Simulation summary

Formula & Symmetry & System & Theory & Remark & Result & experiment \\
\hline
orthorhombic WNi$_2$ & Immm, No. 71 & (001)-plane biaxial strain: +2%, cell clamped out of plane & PBEsol & - & electronic DOS in a window of about ±0.2 eV centered on the Fermi energy 0.627 states/eV per atom; average electron speed at the Fermi level 4.090 10⁵ m/s; strain energy per atom 18.55 meV atom⁻¹; mean biaxial stress (tension positive) 11.74 GPa & - \\
rhombohedral PdPt$_2$Bi$_2$ & R$\bar{3}$m, No. 166 & - & MS1 & - & electronic DOS in a window of about ±0.2 eV centered on the Fermi energy 0.409 states/eV per atom & - \\
orthorhombic Mg$_4$Sc$_4$ZnCu & Cmmm, No. 65 & - & r²SCAN+rVV10 & doubtful: it includes the strain energy of another functional's geometry & alloy formation enthalpy from the I4/mmm parent compounds Mg$_2$Sc$_2$Cu and Mg$_2$Sc$_2$Zn 7.048 meV atom⁻¹ & - \\
rhombohedral BeCd$_2$ZnS$_4$ & R3m, No. 160 & under uniaxial strain of +2.4% in the [11$\bar{2}$0] direction & HSE06 & - & computed direct gap E$_g$,dir 2.579 eV & - \\
cubic GaB$_3$N$_4$ & P$\bar{4}$3m, No. 215 & - & WC & doubtful: it includes the strain energy of another functional's geometry & alloy formation enthalpy from the F$\bar{4}$3m parent compounds BN and GaN 335.5 meV atom⁻¹ & - \\
NbTiGe & I4/mmm & - & r2SCAN & - & lattice parameter a 3.667 Å; c-axis lattice parameter 14.60 Å; mass density 7.217 g cm⁻³; mean nearest-neighbor separation 2.652 Å; mean bond length at the Nb site for 5-fold coordination 2.689 Å & - \\
monoclinic ordered WAl$_{0.5}$In$_{0.5}$O$_4$ & Cm, No. 8 & - & HISS & - & mean atomic volume 10.7 Å^3/atom & - \\
cubic AlSb & F$\bar{4}$3m, No. 216 & (001)-plane biaxial strain: -3.6%, cell clamped out of plane & DD-RSH-CAM & - & computed bandgap energy 1.45 eV & unstrained AlSb (F-43m): band gap = 1.58 eV (indirect) \\